Computed values

BLYP run on monoclinic ordered Ba0.5Sr0.5Nb2O6 (P2/m) (remark: doubtful: it includes the strain energy of another functional's geometry) finished: energy of mixing from BaNb2O6 and SrNb2O6 in the Pbam structure = 3.970 meV/atom